CsCu<sub>2</sub>Br<sub>3</sub> (space group Cmcm) / DFT (PBE) / longest distance from Cs to its first shell of neighbours 3.839 Å